Simulation summary

At the r2SCAN+rVV10 level, one Al atom on free-standing monolayer 1T-ZrS2 with one S vacancy in the upper face (where it lands from above) (remark: this method missed its lab check) shows a height above the sheet's mid-plane of 2.15 Å.
At the r2SCAN+rVV10 level, single Hf atom on suspended single-layer 1T-HfS2 with one V_S in the top face (where it lands from below) (remark: this method missed its lab check) shows a height above the sheet's mid-plane of -2.16 Å.
According to rev-vdW-DF2, one Ta atom on free-standing monolayer 1H-TaS2 with one S vacancy in the upper face (where it lands from below) (remark: the same calculation in r2SCAN+rVV10 missed its lab check) has a height above the sheet's mid-plane of -2.20 Å.
At the r2SCAN+rVV10 level, single Rh atom on suspended single-layer 1T-ZrS2 with one V_S in the top face (where it lands from above) (remark: this method missed its lab check) shows a height above the sheet's mid-plane of 1.77 Å.
At the r2SCAN+rVV10 level, one Au atom on free-standing monolayer 1H-WSe2 with two neighbouring Se vacancies in the upper face (where it lands from below) (remark: this method missed its lab check) shows a height above the sheet's mid-plane of -3.81 Å.
At the r2SCAN+rVV10 level, Mo adatom on a free-standing InSe monolayer containing a single top-layer Se vacancy (where it lands from above) (remark: this method missed its lab check) shows a height above the sheet's mid-plane of 2.84 Å.
According to r2SCAN+rVV10, one W atom on free-standing monolayer 1H-MoS2 with one S vacancy in the upper face, at 4% biaxial tension (at the transition state for passing through) has a height above the sheet's mid-plane of -1.41 Å, a Bader charge of W of 0.98 e, a Hirshfeld moment of W of 0.16 μB, a net spin moment of 0 μB, a shortest W-S distance of 2.26 Å and a shortest W-Mo distance of 2.44 Å.
According to r2SCAN+rVV10, single Ta atom on suspended single-layer 1T-PtSe2 with one V_Se in the top face (where it lands from above) (remark: this method missed its lab check) has a height above the sheet's mid-plane of 1.07 Å.
According to r2SCAN+rVV10, one manganese atom on an unsupported hexagonal BN monolayer with a 21.8° tilt boundary of five- and seven-membered rings, with B-B bonds (at the transition state for passing through) has a height above the sheet's mid-plane of -0.01 Å, a Bader charge of Mn of 0.85 e, a Hirshfeld moment of Mn of 2.96 μB, a net spin moment of 3 μB, a shortest Mn-N distance of 1.81 Å and a shortest Mn-B distance of 1.84 Å.
At the r2SCAN+rVV10 level, one Y atom on free-standing monolayer GaS with one S vacancy in the upper face (at the transition state for passing through) (remark: the highest hop lies on one face, not in the crossing) shows a height above the sheet's mid-plane of -4.00 Å, a Bader charge of Y of 1.49 e, a Hirshfeld moment of Y of 0.81 μB, a net spin moment of 1 μB, a shortest Y-S distance of 2.55 Å and a shortest Y-Ga distance of 3.18 Å.
At the r2SCAN+rVV10 level, single Pt atom on suspended single-layer 1T-PtS2 with one V_S in the top face (where it lands from below) (remark: this method missed its lab check) shows a height above the sheet's mid-plane of -2.26 Å.
According to rev-vdW-DF2, one Rh atom on a free-standing trigonal-prismatic (1H) NbS2 monolayer missing one S atom from its upper face (where it lands from above) (remark: the same calculation in r2SCAN+rVV10 missed its lab check) has a height above the sheet's mid-plane of 1.57 Å.